Computed values

We ran PBEsol on P_O (site 2 of 3) in orthorhombic CO2 (Ima2) (x_P = 4.17%) and found that its net magnetic moment of the simulation cell (spin only) is 1 μB and its largest atomic spin magnetic moment is 0.408 μB.
We ran LDA on S_Cl in orthorhombic CsCl (Cmmm) (-3% equibiaxial strain parallel to (110), S doping level 25%) and found that its net magnetic moment of the simulation cell (spin only) is 1 μB and its largest atomic spin magnetic moment is 0.512 μB.
We ran PBE0 on Sn_Sc in hexagonal ScTlS2 (P63/mmc) (x_Sn = 12.5%) (remark: doubtful) and found that its net magnetic moment of the simulation cell (spin only) is 0.500 μB and its largest atomic spin magnetic moment is 0.124 μB.
We ran LDA on Sn_Ga in rhombohedral ordered Ga0.5Al1.5O3 (R3) (1 of 4 replaced) and found that its net magnetic moment of the simulation cell (spin only) is 0.926 μB and its largest atomic spin magnetic moment is 0.132 μB.
We ran PW91 on Cd substituting for In in InGa2AlAs4 (P-4m2) (1 in 4) (remark: doubtful) and found that its net magnetic moment of the simulation cell (spin only) is 0.000 μB and its largest atomic spin magnetic moment is 0.000 μB.
We ran LDA on P_O (next to 1 Si) in hexagonal HfSiO4 (P-6m2) (1 of 24 replaced) and found that its net magnetic moment of the simulation cell (spin only) is 1.001 μB and its largest atomic spin magnetic moment is 0.330 μB.
When Cu_Zn in a sheet of ZnGa2S4 (1 of 4 replaced) is calculated with HSEsol (remark: doubtful), the net magnetic moment of the simulation cell (spin only) is 1 μB and the largest atomic spin magnetic moment is 0.471 μB.
We ran PBEsol on P substituting for S (3-fold site) in a sheet of Bi2S3 (8.33% P) and found that its net magnetic moment of the simulation cell (spin only) is 0.999 μB and its largest atomic spin magnetic moment is 0.131 μB.